Simulation summary

## ionizing electron–SiH₃(OH) collision producing SiH₃ + OH⁺ + 2e in the gas phase
CCSD(T)//ωB97X-D3(BJ) results
remark: not checked against measurements
0 K thermochemical limit for the reaction: 18.17 eV

## organosilicate glass (SiCOH) with CH2 as a quarter of its bridges (modelled as Si32C16O48H32), one Ar atom, at one cell's lowest site, centred 3.32 Å from the nearest atom of the undisturbed glass, closest contact Ar to H 3.33 Å
r²SCAN on r²SCAN+rVV10 geometries results
remark: not checked against measurements; the glass is a bond-switching model
solution energy E_sol (gas-phase reference, negative = bound): -0.08 eV

## NiAl (CsCl prototype), Σ3 (111)[1-10] symmetric tilt grain boundary, W on Ni site, one impurity atom per 0.57 nm²
r2SCAN results
remark: not checked against measurements
ΔW_sep per solute atom (Rice-Wang), solute at the most stable site of either fracture surface, negative for embrittlement: -0.24 eV
change in work of separation per unit area (solute at its most stable site on either fracture surface): -0.07 J m⁻²
segregation energy at the free surface for the solute in its preferred site on either fracture surface, zero at a substitutional site in bulk NiAl (negative = segregates): -0.74 eV

## ferroelectric orthorhombic phase of ZrO₂ with 12.5% Ce on cation sites, the dopants filling neighbouring cation layers perpendicular to [010] one after another, relaxed lattice, Zr₂₈Ce₄O₆₄ simulation cell
HSE06 results
average clamped static dielectric constant: 28.5
static relative permittivity εr along the long axis a at constant strain: 22.6
ε22(0), electronic plus ionic, at fixed strain: 29.2
static dielectric constant along the polar c axis at fixed strain: 33.7

## beta-Si₃N₄ (0001) with 6.0 OH and 6.0 NH groups per nm², reaction Ru(acac)2(CO)2 → Ru(acac)2(CO)* + CO (Ru(acac)2(CO)2 = bis(acetylacetonato)dicarbonylruthenium), slab cell with a surface area of 1.50 nm²
r²SCAN+rVV10 results
remark: the slab has a lower form
bond distance of the new Ru-O bond in the final state: 2.13 Å

## diamond-cubic Ge [#227], F–vacancy defect pair (Fᵢ–v_Ge), at the measured lattice, charge +1, atom: Ge with 1 F at 1.84 Å and 3 Ge at 2.42 to 2.46 Å, 1.8 Å from the defect
PBEsol ΔSCF on r²SCAN geometries results
remark: such values missed their lab check; one k-point can split like atoms by about 0.3 eV
ΔBE(Ge 2p) vs. defect-free bulk: 0.66 eV

## orthorhombic Al₂Ti [#65], Al–Ti vacancy pair, cell chosen so that a < b
r2SCAN results
remark: this method missed its lab check on diffusion in compounds; uses lower magnetic states in which it wasn't relaxed
effective defect formation energy in the stoichiometric compound at 300 °C: 3.08 eV

## isolated neutral Ar–Fe atom pair, lowest-energy state found, separate α and β spatial orbitals
scalar-relativistic r²SCAN results
⟨S²⟩ value at R = 0.2 Å: 0.00
⟨S²⟩ value at R = 0.25 Å: 0.00
⟨S²⟩ value at R = 0.3 Å: 0.00
⟨S²⟩ value at R = 0.35 Å: 0.00
⟨S²⟩ value at R = 0.4 Å: 0.00
⟨S²⟩ value at R = 0.45 Å: 0.00